{"compound": "monoclinic HfO2", "space_group": "P21/c", "system": "C on O's site next to Zr on Hf's site, charge -1, spin 1/2, on the O site with 4 Hf at a mean 2.20 Å, about C1 symmetry, nucleus: Hf with 6 O at 2.04 to 2.27 Å and 1 C at 2.27 Å, 2.27 Å from the atom with the most spin", "method": "DD-PBE0 on HSE06 geometries", "remark": "this charge is never the stable one", "Voronoi spin population of the atom [electrons]": 0.084}
{"compound": "3C-SiC", "system": "chromium atom occupying a silicon lattice site, 3C polytype, charge 0, spin 1, about Td symmetry, nucleus: Cr with 4 C at 1.95 Å, part of the defect and with the most spin", "method": "PBEsol on HSE06 geometries", "Voronoi spin population of the atom [electrons]": 1.945}
{"compound": "low quartz (SiO2)", "system": "hafnium–boron complex (Hf(Si)–B(Si)), charge 0, spin 1/2, about C1 symmetry, nucleus: Si with 4 O at 1.61 to 1.63 Å, 3.89 Å from the atom with the most spin", "method": "DD-PBE0 on HSE06 geometries", "Voronoi spin population of the atom [electrons]": -0.001}
{"compound": "diamond cubic Si", "system": "nickel–gallium complex (Ni(i)–Ga(Si)), charge 0, spin 1/2, about Cs symmetry, nucleus: Ga with 4 Si at 2.36 to 2.55 Å and 1 Ni at 2.37 Å, part of the defect, 2.37 Å from the atom with the most spin", "method": "DFT-HSE06", "Voronoi spin population of the atom [electrons]": 0.105, "s-projected spin magnetization within the atom's PAW sphere [electrons]": 0.002, "PAW-sphere p spin population of the atom [electrons]": 0.085, "d-orbital spin population in the atom's PAW sphere [electrons]": -0.001}
{"compound": "HfZrO4", "space_group": "Pc", "system": "Al on Zr's site next to Ti on Hf's site, polar orthorhombic phase, Hf and Zr in alternate (001) planes, charge -2, spin 1/2, about C1 symmetry, nucleus: Ti with 6 O at 2.02 to 2.20 Å, part of the defect and with the most spin", "method": "DD-PBE0 on HSE06 geometries", "Voronoi spin population of the atom [electrons]": 0.892}
{"compound": "zinc-blende GaAs", "system": "sodium atom occupying a gallium lattice site, charge -1, spin 1/2, about C3v symmetry, nucleus: As with 3 Ga at 2.44 Å and 1 Na at 2.68 Å, with the most spin", "method": "DFT-HSE06", "Voronoi spin population of the atom [electrons]": 0.556, "s-projected spin magnetization within the atom's PAW sphere [electrons]": 0.009, "PAW-sphere p spin population of the atom [electrons]": 0.297}
{"compound": "monoclinic ZrO2", "system": "vacancy–titanium complex (Va(O)–Ti(Zr)), charge -1, spin 1/2, on the O site with 3 Zr at a mean 2.09 Å, about C1 symmetry, nucleus: Zr with 6 O at 2.04 to 2.29 Å, 3.36 Å from the atom with the most spin", "method": "r2SCAN on HSE06 geometries", "Voronoi spin population of the atom [electrons]": -0.060}